First-principles data

PET-OMat-S (machine-learned potential) predicts that Sr<sub>2</sub>TiMnO<sub>6</sub> in P4/mmm (+3% shear, axes [110] and [001]) (remark: not the ground state) has an energy relative to the unstrained cell of 3.544 meV/atom and a shear stress of 3.156 GPa.
DFT (PBE) gives ScCd<sub>4</sub> in I4/m (ε = -3% along [001], all other strain components zero) (remark: doubtful: it includes the strain energy of another functional's geometry) an energy relative to the unstrained cell of 27.21 meV/atom.
rev-vdW-DF2 predicts that hexagonal Ge2Sb2Te5 in P-3m1 (+1.8% shear strain between [11-20] and [0001]) has an energy relative to the unstrained cell of 0.971 meV/atom and a shear stress of 0.570 GPa.
MACE-MPA-0 (machine-learned potential) predicts that Nb<sub>3</sub>Ru<sub>2</sub>Al<sub>7</sub> in Fmmm (-1.5% biaxial strain parallel to (100), zero out-of-plane strain) has an energy relative to the unstrained cell of 8.274 meV/atom and a mean in-plane stress, positive in tension of -5.707 GPa.
DFT (LDA) predicts that B<sub>2</sub>AsSb in P-4m2 ((001) plane strained biaxially by +1%) has an energy relative to the unstrained cell of 2.413 meV/atom and a mean in-plane stress, positive in tension of 2.506 GPa.
DFT (PBEsol) predicts that SnGa2O4 in Ama2 (+6.75% shear strain between [001] and [100]) has an energy relative to the unstrained cell of 7.232 meV/atom and a shear stress of 2.335 GPa.
PET-MAD-S 1.6 (machine-learned potential) predicts that Pb2ZrTiO6 in P4mm (-3% uniaxial strain along [110]) has an energy relative to the unstrained cell of 6.317 meV/atom and a uniaxial stress, positive in tension of -4.722 GPa.
PET-MAD-S 1.6 (machine-learned potential) predicts that GeSi<sub>2</sub>O<sub>6</sub> in C2 ((001) plane strained biaxially by +2%) has an energy relative to the unstrained cell of 2.641 meV/atom and a mean in-plane stress, positive in tension of 1.597 GPa.